Computed values

Formula; Symmetry; System; Functional; Remark; Result
Al8SbAs7; F-43m; B on As's site, an ordered alloy, on the 4b site with 4 Al neighbours at a mean 2.48 Å; DFT-r2SCAN; this charge state isn't settled; "shortest B–Al bond length, q = 0 2.14 Å; off-center displacement of B (charge state 0) 0.54 Å"
amorphous In-Ga-Zn oxide (In:Ga:Zn = 2:1:3); -; "O atom (bonded to 2 In and 2 Zn; 2.67 Å from the defect) at an O vacancy holding two H (charge 0; as two H on metals; the missing O was bonded to 4 In; nearest metals In at 2.2 Å, In at 2.3 Å, In at 2.4 Å, In at 2.8 Å and Zn at 3.0 Å)"; LAK on r2SCAN geometries; "such values missed their lab check; a learned potential made the glass"; ¹⁷O QCC (C_Q) -1.48 MHz
aqueous cleavage of the Ge-Ge bond of Ge(OH)-Ge at a corner of a ten-atom cage cut from germanium and capped with H, as on a (111) face (a cluster model of germanium) by HF; -; plus 3 explicit H2O, etchant conc. 1 M, proceeding associatively; r2SCAN-D4/SMD//B3LYP-D4; this method missed its lab check; "ΔG(separated reactants → reactant complex) at 25 °C 11.9 kJ mol⁻¹; ΔG‡(TS1) vs. separated reactants (Ge–F formation, 25 °C) 101.8 kJ mol⁻¹; ΔG(INT1, adduct) at 25 °C relative to separated reactants 85.1 kJ mol⁻¹; ΔG(IM2) relative to isolated reactants (bond cleaved, new group on central atom, T = 25 °C) 122.7 kJ mol⁻¹; G_rel of the 3rd TS (H transfer, T = 25 °C, zero at separated reactants) 118.9 kJ mol⁻¹; relative Gibbs energy of the post-reaction complex (25 °C, separated reactants as zero) 17.7 kJ mol⁻¹"
V2AlC; P63/mmc; Au migration by the vacancy mechanism, on Al's site, paired with a vacancy of Al; DFT-r2SCAN; -; "magnetic moment of Au at the transition state 0 μB; defect relaxation volume in the saddle-point configuration 4.4 Å3; d_min(Au-Al) at the TS 2.65 Å; d_min(Au-V) at the TS 2.78 Å"
gas-phase abstraction pathway from AlH(CH3)2 + O to AlH(CH2)(CH3) + OH; -; -; transition-state theory with Eckart tunneling on PBE0-D3(BJ)//ωB97X-D3(BJ); "in ωB97M-V at 300 °C it's limited by collisions, so only an upper bound; overstated, as the saddle lies below the reactants; the pair may be trapped as a complex"; "decadic logarithm of the reaction rate constant in cm³ per molecule per second at 100 °C in the high-pressure limit -9.2; decadic logarithm of the reaction rate constant in cm³ per molecule per second at 200 °C in the high-pressure limit -9.2; decadic logarithm of the reaction rate constant in cm³ per molecule per second at 300 °C in the high-pressure limit -9.1; decadic logarithm of the reaction rate constant in cm³ per molecule per second at 400 °C in the high-pressure limit -9.1"
amorphous In-Ga oxide (In:Ga = 1:2); -; O atom (bonded to 1 In and 2 Ga at 1.82 to 2.52 Å), defect-free, quenched sample 7; HSE06 on r2SCAN geometries; "such values missed their lab check; a learned potential made the glass"; ¹⁷O QCC (C_Q) -4.74 MHz
H at an interstitial site in amorphous In-Mg oxide (In:Mg = 5:1 at. ratio); -; -; DD-PBE0; "a learned potential made the glass; leaves out levels buried in the valence band"; standard deviation over sites of the occupied Kohn-Sham level of H, charge -1 0.21 eV
(100) LiF; -; reaction Li* + F* + Hdmae(g) → Li vacancy + Li(dmae)(g) + HF(g) (dmae = 2-dimethylaminoethoxide) at a top Li atom (originally bonded to 5 F), in-plane supercell area: 1.18 nm2; HSE06-D3(BJ)//r2SCAN+rVV10; r2SCAN+rVV10 missed its lab check on which materials etch; overall ΔE per removed atom 4.53 eV